## Fe2SbTe3 [Pm], (110) surface
RPBE results
hydrogen adsorption energy calculated with the RPBE functional: 0.04 eV
oxygen adsorption energy calculated with the RPBE functional: 1.23 eV
ΔE_H* − ΔE_O* (RPBE): -1.19 eV

## NdCdSn [Pnma], (210) surface
RPBE results
hydrogen adsorption energy calculated with the RPBE functional: 0.07 eV
energy of adsorption of CH3 (GGA-RPBE): 1.04 eV
DFT-RPBE adsorption energy of atomic hydrogen minus that of CH3: -0.97 eV